vdW-DF-C09 run on B2 IrAl in Pm-3m, at 2 GPa finished: mean Fermi velocity = 4.495 10⁵ m/s
LDA run on Ru2IrNi in P-6m2 finished: volume = 12.6 Å³/atom
PBEsol run on Pb3SrS2Se2 in R-3m finished: formation energy = -0.92 eV/atom
PBE run on YSc2In2N5 in Imm2, +1% uniaxial strain along [100], other dimensions held finished: energy relative to the unstrained cell = 1.302 meV/atom, uniaxial stress, positive in tension = 3.338 GPa
PBEsol run on Al2Ga2GeO8 in C2/m finished: shortest distance from Ge to its first shell of neighbours = 1.846 Å, longest distance from Ge to its first shell of neighbours = 1.945 Å
WC run on NiBr2, sheet finished: largest spin moment on one atom = 1.371 μB
PET-OMAD-S (machine-learned potential) run on GaAuO2 in P6_3/mmc, in the unit cell of AgGaO2 finished: bulk modulus = 167 GPa
revPBE run on NbHfO4 in P-4m2 finished: density of states within about 0.2 eV of the Fermi level = 0.661 states/eV per atom
r2SCAN run on Sn2Cu3Ni3 in Pm, -1% [100] uniaxial strain finished: volume = 13.1 Å³/atom
LDA run on Ti4CN3 in Pmmm, -3% biaxial strain in the (010) plane finished: lattice constant a = 2.882 Å, lattice constant b = 4.249 Å, lattice constant c = 5.769 Å, density = 5.770 g/cm³, mean distance to the nearest neighbour = 2.037 Å, shortest distance from C to its first shell of neighbours = 2.037 Å
PBE+D3(BJ) run on BiSe2 (bismuth diselenide) in C2/m finished: electron effective mass = 0.21 m_e
MACE-MPA-0+D3(BJ) (machine-learned potential) run on ordered Sn0.75Ge0.25Se2 in P2/m finished: volume = 24.7 Å³/atom
rVV10 run on molybdomenite (lead(II) selenite), (001) biaxial strain, ε = -0.8% finished: longest distance from Se to its first shell of neighbours = 1.751 Å, strain normal to the (001) plane = 0.601 %
HSE06 run on ordered Hf0.5Zr0.25Ti0.25O2 in I-4, (100) biaxial strain, ε = -2.4% finished: calculated band gap = 5.09 eV
PBE run on Cd2AuAg in Fm-3m finished: density of states within about 0.2 eV of the Fermi level = 0.238 states/eV per atom, mean Fermi velocity = 14.83 10⁵ m/s
SevenNet-l3i5 (machine-learned potential) run on ordered CuIn0.5Al0.5S2 in P-3m1 finished: shear modulus (Hill average) = 15.94 GPa, Young's modulus (Hill average) = 44.25 GPa, elastic constant C11 = 76.39 GPa, elastic constant C12 = 35.34 GPa, elastic constant C13 = 52.61 GPa, elastic constant C33 = 251.2 GPa